Computed values

PdPb2 in contact with Si(110) by r2SCAN => interfacial energy σ 0.56 J m-2
Nb3Ir in contact with diamond(100) by r2SCAN => interfacial energy σ 3.78 J m-2
cubic HoHg(110)/hexagonal MnBi(10-10) by r2SCAN+rVV10 => work of separation W_sep 1.46 J m-2, shortest interfacial contact distance 2.92 Å, interfacial contact potential -0.57 eV
monoclinic PrNbO4(110)/cubic Ag2O(100) by r2SCAN+rVV10 => shortest interfacial contact distance 2.19 Å, interface dipole potential -1.00 eV
Cu(100)–1L-phosphorene interface by r2SCAN+rVV10 with HSE06 band edges (remark: this method failed a lab check: a barrier's change between two contacts, against spectra) => n-type Schottky barrier height 0.399 eV, p-type Schottky barrier height 1.118 eV
corundum-type Al2O3(11−20) covered by CuZn(110) by r2SCAN+rVV10 => interlayer distance at the interface 2.01 Å
GaP0.25As0.75/Ga0.8125Al0.1875As heterojunction (substrate: Al0.5625Ga0.4375As(001)) by HSE06+SOC => band offset CBM(Al0.1875Ga0.8125As) − CBM(GaAs0.75P0.25) -0.011 eV, band offset VBM(GaAs0.75P0.25) − VBM(Al0.1875Ga0.8125As) 0.046 eV, calculated Eg(GaAs0.75P0.25) 1.485 eV, calculated Eg(Al0.1875Ga0.8125As) 1.520 eV
Cd0.875Mg0.125S0.75Te0.25/Ga0.25In0.75As heterojunction (substrate: Hg0.3125Mg0.6875Se(110)) by HSE06+SOC (remark: this method failed a lab check: barrier for electrons) => band offset CBM(In0.75Ga0.25As) − CBM(Cd0.875Mg0.125S0.75Te0.25) -0.405 eV
tetragonal Sn(100)/cubic GeTe(110) by r2SCAN+rVV10 (remark: this method failed a lab check: work of separation) => work of separation W_sep 0.62 J m-2
Al substituting for Ge or Si at the PtSi(110)/Si0.5Ge0.5(111) interface, 2D concentration of 1.25×10¹⁴ atoms per cm² by HSE06 (remark: the Fermi level reaches a band edge; an idealized interface; the same calculation in r2SCAN failed its lab check) => electron Schottky barrier height 0.97 eV, hole barrier height -0.05 eV
bilayer with antimonene on top of WS2 by r2SCAN+rVV10 with HSE06 band edges => band offset CBM(antimonene) − CBM(WS2) 0.373 eV
P63/mmc Zr(0001) on Fm-3m Ca(111) by r2SCAN+rVV10 => work of separation W_sep 1.90 J m-2, shortest interfacial contact distance 3.17 Å, interfacial contact potential 1.25 eV